Calculated properties

Formula & Theory & Remark & Result \\
\hline
non-crystalline 64HfO$_2$·36ZrO$_2$ & r2SCAN+rVV10 & a learned potential made the glass & density d 8.02 g cm⁻³ \\
non-crystalline 95.3SiO$_2$·4.7B$_2$O$_3$ & r2SCAN+rVV10 & a learned potential made the glass & volumetric mass density 2.185 g cm⁻³; tensile modulus 64.221 GPa; avg. CN of cations 3.916; average bond distance 1.602 angstrom; formation energy per atom (E$_{form}$) -2.941 eV/atom \\
non-crystalline Ge$_{50}$As$_{17}$Se$_{33}$ & r2SCAN+rVV10 & a learned potential made the glass & volumetric mass density 4.908 g cm⁻³; tensile modulus 38.881 GPa; average number of nearest neighbors per atom 3.183; average bond distance 2.481 angstrom; formation energy per atom (E$_{form}$) -0.030 eV/atom \\
non-crystalline 33.5HfO$_2$-32.4SrO-11.7Al$_2$O$_3$-22.3TiO$_2$ (mol%) & r2SCAN+rVV10 & a learned potential made the glass & volumetric mass density 5.568 g cm⁻³; tensile modulus 95.128 GPa; avg. CN of cations 5.803; average bond distance 2.185 angstrom; formation energy per atom (E$_{form}$) -3.456 eV/atom \\
amorphous B50Y28Mg22 oxide & r2SCAN+rVV10 & a learned potential made the glass & volumetric mass density 3.541 g cm⁻³; tensile modulus 88.074 GPa; avg. CN of cations 4.695; average bond distance 1.953 angstrom; formation energy per atom (E$_{form}$) -3.069 eV/atom \\
non-crystalline Al$_{0.94}$Si$_{0.06}$O$_{0.966}$N$_{0.376}$ & r2SCAN+rVV10 & a learned potential made the glass & volumetric mass density 3.083 g cm⁻³; tensile modulus 180.025 GPa; avg. CN of cations 4.329; average bond distance 1.826 angstrom; formation energy per atom (E$_{form}$) -2.621 eV/atom \\
non-crystalline 63SiO$_2$-17.1Li$_2$O-14.4Al$_2$O$_3$-5.5B$_2$O$_3$ (mol%) & r2SCAN+rVV10 & a learned potential made the glass & volumetric mass density 2.341 g cm⁻³; tensile modulus 68.050 GPa; avg. CN of cations 3.836; average bond distance 1.727 angstrom; formation energy per atom (E$_{form}$) -2.913 eV/atom \\
a-Co$_{69}$Fe$_{17}$Ta$_{14}$ & DFT-r2SCAN & a learned potential made the glass & volumetric mass density 10.420 g cm⁻³; average number of nearest neighbors per atom 12.685; average bond distance 2.587 angstrom; formation energy per atom (E$_{form}$) 0.058 eV/atom \\
a-Fe$_{64}$Ge$_{11}$B$_{25}$ & DFT-r2SCAN & a learned potential made the glass & density d 7.29 g cm⁻³ \\
non-crystalline 55In$_2$O$_3$-45HfO$_2$ (mol%) & r2SCAN+rVV10 & a learned potential made the glass & volumetric mass density 7.654 g cm⁻³; tensile modulus 119.092 GPa; avg. CN of cations 5.855; average bond distance 2.143 angstrom; formation energy per atom (E$_{form}$) -2.402 eV/atom \\
non-crystalline 73.6ZnO·22.8SnO$_2$·3.6In$_2$O$_3$ & r2SCAN+rVV10 & a learned potential made the glass & volumetric mass density 5.968 g cm⁻³; tensile modulus 103.210 GPa; avg. CN of cations 4.674; average bond distance 2.023 angstrom; formation energy per atom (E$_{form}$) -1.621 eV/atom \\
amorphous As22Se61Te17 & r2SCAN+rVV10 & a learned potential made the glass & density d 4.68 g cm⁻³ \\